First-principles data

Mo2TeSe3 (space group No. 6); r2SCAN+rVV10; absorption of a small sphere in water (400 to 700 nm): 6.8 μm²/μm³; absorption of a small sphere in water (700 to 1350 nm): 3.9 μm²/μm³
MgAg2Ga (space group No. 123); r²SCAN; interband ε2 (3 eV): 11; interband ε2 (5 eV): 2.4
ScTi2Sn (space group No. 63); r²SCAN; interband ε2 (0.5 eV): 32; interband ε2 (0.75 eV): 38; interband ε2 (1 eV): 34; interband ε2 (1.25 eV): 33; interband ε2 (1.5 eV): 31; interband ε2 (2 eV): 25
Y6S5 (space group No. 12); r²SCAN; elastic constant (C11): 148 GPa; elastic constant (C12): 52.1 GPa; elastic constant (C13): 68.1 GPa; elastic constant (C22): 148 GPa; elastic constant (C23): 65.4 GPa; elastic constant (C33): 132 GPa
FeCoP4 (space group P2/m); r²SCAN; plasma frequency: 2.20 eV; rms Fermi velocity: 4.37 ×10⁵ m/s; resistivity times mean free path: 47.2 ×10⁻¹⁶ Ω m²; lowest plasma frequency: 0.41 eV; highest plasma frequency: 3.42 eV; resistivity times mean free path along best axis: 19.6 ×10⁻¹⁶ Ω m²
Ti2SbP (space group No. 194); r²SCAN; interband ε2 (3 eV): 20; interband ε2 (5 eV): 8.1
Ta2Ru5B2P (space group No. 127); r²SCAN; quadrupole coupling size (B): 0.189 MHz; highest NQR line (B): 0.095 MHz; field gradient Vzz (P): 2.92 ×10²¹ V/m²; field gradient's asymmetry (P): 0.00
Mg2Co3MnS8 (space group R-3m); r²SCAN; nearest neighbours (Co–S): 2.29 Å; nearest neighbours (Mg–S): 2.40 Å; nearest neighbours (Mn–S): 2.42 Å
CaFeV(P2O7)2 (space group No. 1); r2SCAN+U shifted to the HSE06 gap; refractive index at long wavelengths: 1.70; electronic permittivity: 2.90; refractive index at 589 nm: 1.74; birefringence at long wavelengths: 0.049; birefringence at 589 nm: 0.060; onset of direct absorption at 1 per μm: 2.61 eV
Ni2FeGa (space group P4/mmm); r²SCAN; magnetic moment: 0.98 μB per atom; vs measured: Ni2FeGa (orthorhombic martensite): saturation moment per atom 0.792 μB (5 K)
AmPd2 (space group No. 227); r²SCAN; states at the Fermi level per eV per atom of its element (Am 6d): 0.28; states at the Fermi level per eV per atom of its element (Am 5f): 1.00; states at the Fermi level per eV per atom of its element (Pd 4d): 0.30
Cs2TaSBr5 (space group No. 107); r2SCAN+rVV10; distance to the next valence band: 0.00 eV